DFT results

In2SiO (space group R-3m) by DFT (PBEsol) → lowest ω_opt(Γ) (< 0 if imaginary) 42.17 cm-1
Hf2S3Te (space group P3m1) by r2SCAN+rVV10 → lowest ω_opt(Γ) (< 0 if imaginary) 21.38 cm-1
ordered Hg0.375Zn0.625S0.625Se0.375 (space group P3m1), (0001)-plane biaxial strain: -1.2% by Stillinger-Weber (force field) → lowest ω_opt(Γ) (< 0 if imaginary) 22.47 cm-1
Al3As2Sb (space group Imm2), (010)-plane biaxial strain: +4.5% by DFT (PBEsol) → lowest ω_opt(Γ) (< 0 if imaginary) 75.74 cm-1, mean phonon thermal conductivity κph at a temperature of 300 K 28.68 W/m-K, mean phonon thermal conductivity κph at 300 K, excluding phonon-isotope scattering 29.14 W/m-K
Co2RuSi2 (space group I4/mmm), +2% (001) biaxial strain, out-of-plane dimension fixed by HSE06 hybrid DFT → lowest ω_opt(Γ) (< 0 if imaginary) -115.2 cm-1
GaO2PS2 (space group P1) by DFT (PBEsol) → lowest ω_opt(Γ) (< 0 if imaginary) 107.7 cm-1
As4CuZr2 (space group P-4m2), (001)-plane biaxial strain: +1.5% by r2SCAN meta-GGA → lowest ω_opt(Γ) (< 0 if imaginary) 84.74 cm-1
ordered Nb0.5Ta0.5Mo2 (space group Cmmm) by SevenNet-l3i5 (machine-learned potential) → lowest ω_opt(Γ) (< 0 if imaginary) 120.7 cm-1